Simulation summary

## Sn2As2Se5 (P-3m1), Ga_Sn defect, 1/8 substitution
HSE06 results
theoretical widest gap near the Fermi level: 0.299 eV
theoretical gap between filled and empty levels: 0.000 eV

## karrooite (magnesium dititanate) (Cmcm), Cu_Ti defect, x_Cu = 12.5%
r2SCAN results
theoretical widest gap near the Fermi level: 1.931 eV
theoretical gap between filled and empty levels: 0.531 eV
measured: undoped MgTi2O5 (pseudobrookite, Cmcm): band gap 3.4 eV

## RuInO4 (P2/c), (001)-oriented surface, 5.2 Å thick layer
HSE06 results
remark: not the ground state
net magnetic moment: 0.17 μB/atom

## Cu2CdGeSe3S (Cm)
r2SCAN results
density: 5.423 g/cm³
mean distance to the nearest neighbour: 2.356 Å
lattice constant a: 8.058 Å
lattice constant b: 8.078 Å
lattice constant c: 6.762 Å
β of the conventional cell: 126.1 °

## ordered InTe0.5Se0.5 (Cm), As_Se defect, 1/9 substitution
HSE06+D3(BJ) results
theoretical widest gap near the Fermi level: 0.771 eV
theoretical gap between filled and empty levels: 0.000 eV

## Ti2TaNbC3 (R3m), (11-20)-oriented surface, 6.2 Å thick layer
PBEsol results
surface energy: 3.51 J/m2

## NiAg8In5 (Pm), Ni_Ag[0] defect (site 7 of 8), periodic cell with 28 atoms
HSE06 results
density of states within about 0.4 eV of the Fermi level: 0.297 states/eV per atom

## Nb4V3C2N5 (Imm2), Ta substituting for Nb (site 3 of 4), 12.5% Ta
PBEsol+DMFT results
remark: doubtful: the run may have ended in a false, metastable or unconverged electronic or spin state
largest lasting moment of a d shell in the paramagnet: 1.799 μB
largest instantaneous moment of a d shell: 2.349 μB

## Mg3Gd2Ni2 (Cmmm), (110)-oriented surface, 7.6 Å thick layer
PBEsol results
theoretical band gap: 0.00 eV

## TiVO3 (R32), Ti_V[0] defect, 40-atom simulation cell, with respect to the elemental phases
r2SCAN results
formation energy: -0.90 eV

## TaMnB4 (P6/mmm), Co_Mn defect, 1/8 substitution
PBEsol results
density of states within about 0.4 eV of the Fermi level: 0.309 states/eV per atom
spin polarisation near the Fermi level: 1.59 %
net spin moment of the cell: 3.162 μB
largest spin moment on one atom: 1.991 μB

## Ir7In (Fm-3m), Va_Ir[0] defect (next to 2 In and 10 Ir), 32-atom supercell, Ir-rich conditions
vdW-DF-cx results
remark: doubtful: it includes the strain energy of another functional's geometry
formation energy: 2.06 eV

## WMo14Al (P4/mmm), Va_Mo[0] defect (site 3 of 5), 32-atom simulation cell, with respect to the elemental phases
r2SCAN+SOC results
formation energy: 3.74 eV

## ScMoC2, (11-20) film, about 8 Å thick (on the ordered crystal's own axes)
TM results
work function: 3.69 eV

## Sc3Pd2Ge4 (C2/m), H_i[0] defect, 27-atom simulation cell, with respect to the elemental phases
r2SCAN+D3(BJ)-ATM results
formation energy: 0.33 eV

## WRh3 (P63/mmc), Sr substituting for Rh, 16.7% Sr
PBEsol results
density of states within about 0.4 eV of the Fermi level: 0.750 states/eV per atom

## Pt5Ag4 (I4/mmm)
MACE-MPA-0 (machine-learned potential) results
formation energy: 0.04 eV/atom

## Cd2Zn3SSe4 (C2), (100)-oriented surface, 13.7 Å thick layer
r2SCAN results
surface energy: 0.76 J/m2

## Ag3Sn (Pm-3m), Cd_Ag defect, 1/24 substitution
r2SCAN results
density of states within about 0.4 eV of the Fermi level: 0.286 states/eV per atom

## Sn3SiS4Te4 (P1)
r2SCAN+D3(BJ) results
formation energy: -0.32 eV/atom

## ScPd2AgGa2 (P-3m1), (11-20)-oriented surface, 8.8 Å thick layer
HISS results
work function: 4.44 eV

## Au2InSn (R3m), (11-20)-oriented surface, 7.9 Å thick layer
PBEsol results
work function: 4.33 eV

## strontium tin oxide (Imma), Rb_Sr defect, 1/6 substitution
SCAN results
remark: doubtful: it includes the strain energy of another functional's geometry
substitution energy: 5.29 eV

## Sc4Al2As5Se (P1)
SOGGA results
theoretical band gap: 0.00 eV

## ScHfNi, (001) film, about 8 Å thick (on the ordered crystal's own axes), with Ti for the outermost Sc
r2SCAN results
net magnetic moment: 0.25 μB/atom

## Ag2SiSe3 (P21/c), (010)-oriented surface, 6.9 Å thick layer
N12 results
theoretical smallest direct gap: 1.563 eV

## ordered Mg0.5Zn0.5Se (Cmmm)
HSE06 results
hole mass (harmonic mean over directions): 0.653 m_e

## Au3Ag2 (P4/m), (110)-oriented surface, 13.5 Å thick layer
PET-OMAD-S (machine-learned potential) results
surface energy: 1.27 J/m2

## HfPdNiAl (P-6m2)
r2SCAN results
density of states within about 0.4 eV of the Fermi level: 0.514 states/eV per atom

## RbHgSbSe3 (P21/c), (001) surface, 8.4 Å film
HSE06 results
theoretical smallest direct gap: 2.450 eV

## ordered Ga0.75Al0.25Se (P63mc), Va_Se[0] defect (site 3 of 4), 48-atom simulation cell, with respect to the elemental phases
LDA results
remark: doubtful: it includes the strain energy of another functional's geometry
formation energy: 2.95 eV

## Rb3KZn2Sn2 (Pm)
HSE06 results
volume: 39.4 Å³/atom